Calculated properties

With r2SCAN, we obtain for the (110) surface of Sc3CP (Cmcm) (6.6 Å film) a surface energy of 1.72 J/m2. Calculations on the (010) face of PbO₂ (lead dioxide) (Pnnm) (thickness t = 12.5 Å) with SCAN+rVV10 (remark: doubtful: it includes the strain energy of another functional's geometry) yield a surface energy of 1.09 J/m2. With PET-OMat-S (machine-learned potential), we obtain for NbNiGe(001) surface (I4/mmm) (thickness t = 19.3 Å) a surface energy of 1.79 J/m2. Calculations on YCo₂In(001) surface (Pmma) (thickness t = 14.1 Å) with r2SCAN (remark: doubtful) yield a surface energy of 0.87 J/m2. Calculations on Ti₂Mo₃Si₃(010) surface (Ibam) (thickness t = 9.7 Å) with PBEsol yield a surface energy of 2.79 J/m2. With optB88-vdW, we obtain for TaNb₂Al₉(100) surface (C2/m) (thickness t = 8.5 Å) (remark: doubtful: it includes the strain energy of another functional's geometry) a surface energy of 2.30 J/m2. Calculations on the (100) surface of Zn2Cr3O8 (C2/m) (9.5 Å film) with HSE06 (remark: doubtful: it includes the strain energy of another functional's geometry) yield a surface energy of 0.38 J/m2. Calculations on Cu₂CdSiSe₃Te(010) surface (Cm) (thickness t = 8.2 Å) with HSE06 yield a surface energy of 0.38 J/m2. With LDA, we obtain for the (100) surface of MoNi4 (I4/m) (8.5 Å film) (remark: doubtful: it includes the strain energy of another functional's geometry) a surface energy of 3.45 J/m2. With r2SCAN, we obtain for NaAuSe₂(010) surface (P2₁/c) (thickness t = 8.4 Å) a surface energy of 0.65 J/m2. Calculations on BaPdP(11-20) surface (P-6m2) (thickness t = 6.2 Å) with r2SCAN+SOC (remark: doubtful: it includes the strain energy of another functional's geometry) yield a surface energy of 0.88 J/m2. Calculations on TiTa₄W₅(110) surface (P4/mmm) (thickness t = 9.0 Å) with PET-OMAD-S (machine-learned potential) yield a surface energy of 2.95 J/m2. Calculations on the (11-20) surface of ScVO3 (R-3) (10.3 Å film) with AM05 (remark: doubtful: it includes the strain energy of another functional's geometry) yield a surface energy of 1.39 J/m2. With r2SCAN+rVV10, we obtain for YIr₃(100) surface (C2/m) (thickness t = 4.3 Å) a surface energy of 2.41 J/m2. Calculations on the (11-20) surface of Mn3Fe2Co2 (R-3m) (3.6 Å film) with MACE-MPA-0 (machine-learned potential) yield a surface energy of 2.44 J/m2. With HSE06, we obtain for the (11-20) surface of Ta4CN3 (P-6m2) (5.9 Å film) (remark: doubtful: it includes the strain energy of another functional's geometry) a surface energy of 3.29 J/m2.